* clean α-Al$_2$O$_3$(0001), Si atom (in H8NSi3; bonded to 3 H and N; one of 2 alike) of reacted trisilylamine (split into H8NSi3 (on Al and O) and H (on Al)), 0.73 nm⁻² coverage: HSE06 ΔSCF on r²SCAN+rVV10 geometries (remark: not checked against measurements; other products may be lower) Si 2p3/2 binding energy shift relative to Si bonded to 3 H and N in gas-phase SiH$_3$(NSi$_2$H$_6$) -1.46 eV
* gaseous Hf(vinyl)Cl3⁻, doublet, anion of: trichloro(vinyl)hafnium: ωB97X-D3(BJ) Hf partial atomic charge (Hirshfeld) 0.40 e, q$_{Hirshfeld}$(vinyl) -0.40 e, Hirshfeld net atomic charge on each chlorine -0.33 e, Hirshfeld N$_α$ − N$_β$ for the Hf atom 0.79, net spin population on the vinyl moiety from Hirshfeld partitioning 0.10, unpaired spin population on each chlorine from Hirshfeld analysis 0.04
* amorphous In-Ga-Zn oxide (In:Ga:Zn = 1:2:1), In atom (neighbours O at 2.04, 2.07, 2.12, 2.15 and 2.18 Å; nearest metal In at 3.14 Å; 2.37 Å from the defect) at an O vacancy (charge +2; the missing O was bonded to 2 In and 1 Ga; nearest metals In at 2.4 Å, Ga at 2.6 Å, Ga at 2.8 Å, In at 3.0 Å and Ga at 3.2 Å): LAK ΔSCF on r²SCAN geometries (remark: not checked against measurements; a learned potential made the glass; without the cell's charged background, about 0.2 eV higher per unit of positive charge) In 3d core-level shift (CLS) from the mean In binding energy in the pristine film -0.03 eV
* ligand-exchange intermediate for TaBr$_5$(g) + Al(CH$_3$)$_3$(g) → Ta(CH$_3$)Br$_4$(g) + Al(CH$_3$)$_2$Br(g), singlet state, after bond formation but before bond cleavage: ωB97X-D3(BJ) interatomic distance R(Ta-Br) for the bond cleaved during the reaction 2.67 Å, MBO(Ta–Br) for the bond broken during the reaction 0.63, interatomic distance R(Al-C) for the bond cleaved during the reaction 2.13 Å, MBO(Al–C) for the bond broken during the reaction 0.51, separation of the tantalum and carbon atoms between which the reaction forms a bond 2.35 Å, Ta-C Mayer bond order (bond formed by the reaction) 0.69
* gas-phase reaction Hf(NEtMe)4 → Hf(NEtMe)3 + NEtMe: ωB97M(2)//PBE0-D3(BJ) (remark: not checked against measurements) bond strength as the dissociation enthalpy at T = 298 K 398.8 kJ mol⁻¹
* Mo/Mo via interface, bcc (110) on both sides, with 21.4 O atoms/nm² at the interface, stack order bottom → top, close-packed rows ∥: r²SCAN + Landauer transport (remark: this method missed its lab check on sharp joins of pure metals; an idealized interface; a lower structure may exist) specific resistance (resistance × area) 3.35 fΩ m², ⟨R⟩, average electron reflection probability 79.5 %, Landauer conductance per unit area 0.2373 ×10¹⁵ S/m²
* O-atom loss on electron ionization of gaseous GeO$_2$ (products: GeO⁺ + O + 2 e⁻): B2GP-PLYP-D3(BJ)//ωB97X-D3(BJ) (remark: not checked against measurements) 0 K thermochemical limit for the reaction 13.95 eV
* InGaZnO$_4$ with an amorphous structure, O atom (bonded to 2 Ga and 1 Zn; to 1 Ga and 3 Zn without the defect; 2.66 Å from the defect) at interstitial H (charge -1; as H on metal; nearest metals Ga at 1.6 Å, Zn at 1.7 Å, In at 2.9 Å, Zn at 3.0 Å and Zn at 3.5 Å): r²SCAN (remark: not checked against measurements; a learned potential made the glass; usually not the lowest form at this charge; includes a lasting rearrangement of the glass; without the cell's charged background, about 0.2 eV higher per unit of positive charge; with the core hole its sign may differ) O 1s XPS binding energy shift (initial-state approximation) referenced to the mean of all O sites in the defect-free film 0.61 eV, initial-state contribution to the O 1s binding energy shift, referenced to the same atom with no defect present 0.15 eV